Calculations on orthorhombic MgZnRhO4 (#74) with GGA-PBEsol yield a density of states within about 0.4 eV of the Fermi level of 0.556 states/eV per atom, a spin polarisation near the Fermi level of -22.75 % and a largest spin moment on one atom of 0.361 μB.
Calculations on PdCu4In (F-43m) with HSE06 hybrid DFT yield a density of states within about 0.4 eV of the Fermi level of 0.250 states/eV per atom.
Calculations on monoclinic Mg2B (#12) with r2SCAN-L yield a density of states within about 0.4 eV of the Fermi level of 0.304 states/eV per atom.
With MS0, we obtain for neutral antisite Ir on the Ta sublattice (Ir_{Ta}) in rhombohedral ZrTa2Ir2Ga2 (#166) (28 atoms per supercell) a density of states within about 0.4 eV of the Fermi level of 0.444 states/eV per atom.